| Formula | Case | Functional | Remark | Result |
|---|---|---|---|---|
| 4H-SiC | complex of an O interstitial and a C self-interstitial, 4H polytype, charge +2, on the C site with 4 Si at 1.88 to 1.90 Å | DFT-r2SCAN | such values missed their lab check | initial-state C 1s binding-energy shift from the perfect crystal (one atom 1.0 Å from the defect's centre) 3.47 eV; initial-state C 1s binding-energy shift from the perfect crystal (one atom 1.1 Å from the defect's centre) 2.64 eV; initial-state C 1s binding-energy shift from the perfect crystal (one atom 2.5 Å from the defect's centre) 1.63 eV; initial-state C 1s binding-energy shift from the perfect crystal (mean over 2 atoms 2.6 Å from the defect's centre) 0.94 eV; initial-state C 1s binding-energy shift from the perfect crystal (one atom 3.2 Å from the defect's centre, the lower in value of 2 sorts there) 0.88 eV; initial-state C 1s binding-energy shift from the perfect crystal (mean over 2 atoms 3.2 Å from the defect's centre, the higher in value of 2 sorts there) 1.00 eV |
| cubic diamond (C) | B at a substitutional site, charge -1 | DFT-r2SCAN | such values missed their lab check | initial-state C 1s binding-energy shift from the perfect crystal (mean over 4 atoms 1.6 Å from the defect's centre) -2.29 eV; initial-state C 1s binding-energy shift from the perfect crystal (mean over 11 atoms 2.5 Å from the defect's centre) -0.96 eV |